crystal & space group & system & theory & remark & surface energy [J/m²] & lab value \\
\hline
(001) rock-salt scandium nitride surface & - & 11.2 Å thick layer & revPBE & doubtful: it includes the strain energy of another functional's geometry & 0.99 & - \\
(11-20) ordered CdSe$_{0.2}$Te$_{0.8}$ surface & R3m & 9.1 Å thick layer & PBEsol & - & 0.26 & - \\
(001) alpha-magnesium hydride surface & - & 13.5 Å thick layer & r2SCAN+D4 & doubtful: it includes the strain energy of another functional's geometry & 0.85 & - \\
Mg2SSe & P4/mmm & (110) surface, 13.3 Å film & r²SCAN & - & 0.41 & - \\
(001) TiTa$_{2}$C$_{3}$ surface & Immm & 9.3 Å thick layer & PBEsol & - & 4.04 & - \\
(010) ordered Cd$_{0.5}$Zn$_{0.5}$O surface & Cm & 8.6 Å thick layer & MACE-MPA-0+D3(BJ) (machine-learned potential) & - & 1.02 & - \\
(110) ThBaTe$_{4}$ surface & C2/m & 11.4 Å thick layer & PBEsol & - & 0.60 & - \\
rock-salt NbC & Fm-3m & (001) surface, 8.9 Å film & optB88-vdW & doubtful: it includes the strain energy of another functional's geometry & 1.71 & NbC (Fm-3m): mean surface energy = 2.35 J/m² \\
(110) zinc-blende tantalum carbide surface & - & 17.0 Å thick layer & LDA & doubtful: it includes the strain energy of another functional's geometry & 2.54 & TaC (phase not stated): mean surface energy = 1.29 J/m² (1373 K) \\
lanthanum yttrium oxide (LaYO$_{3}$) & R32 & (10-10) surface, 3.5 Å thick layer & SevenNet-l3i5 (machine-learned potential) & - & 0.60 & - \\
(11-20) CoFe$_{2}$Mn surface & P3m1 & 7.3 Å thick layer & PET-OMat-S (machine-learned potential) & - & 2.73 & - \\
(100) TaTiSiGe surface & Pmmn & 5.4 Å thick layer & r²SCAN & doubtful: it includes the strain energy of another functional's geometry & 2.02 & - \\
(0001) D019 AlZr$_{3}$ surface & - & 7.5 Å thick layer & rSCAN & doubtful: it includes the strain energy of another functional's geometry & 1.80 & - \\
aluminum antimonide (AlSb) & - & (110) surface, 4.4 Å thick layer & PBEsol & doubtful: it includes the strain energy of another functional's geometry & 0.54 & - \\
stannous fluoride (SnF$_{2}$) & P4$_{1}$2$_{1}$2 & (001) surface, 10.7 Å thick layer & PBE & - & 0.13 & - \\
(010) MoGeSi surface & Fdd2 & 4.4 Å thick layer & r2SCAN+rVV10 & doubtful: it includes the strain energy of another functional's geometry & 2.01 & - \\
(100) θ-alumina surface & C2/m & 5.8 Å thick layer & rigid-ion Morse (force field) & - & 1.70 & Al2O3 (phase not stated): mean surface energy = 0.905 J/m² (face) \\
iridium oxide (IrO$_{2}$) & P4$_{2}$/mnm & (001) surface, 7.9 Å thick layer & PBE & doubtful: it includes the strain energy of another functional's geometry & 2.53 & - \\
(001) AlZr$_{2}$N$_{3}$ surface & I4/mmm & 6.7 Å thick layer & PBEsol & - & 1.89 & - \\
BaSbBr & Fdd2 & (010) surface, 12.8 Å film & PW91 & - & 0.29 & - \\
YNbO4 & Imm2 & (010) surface, 13.2 Å film & r²SCAN & - & 0.79 & - \\
strontium disilicide (SrSi$_{2}$) & R-3m & (11-20) surface, 9.7 Å thick layer & PBE & doubtful: it includes the strain energy of another functional's geometry & 0.90 & - \\
(111) AgAl$_{3}$ surface & Pm-3m & 4.7 Å thick layer & PET-OMAD-S (machine-learned potential) & - & 0.74 & - \\
(110) Au$_{4}$Cr surface & I4/m & 9.3 Å thick layer & PET-OMat-S (machine-learned potential) & - & 1.04 & - \\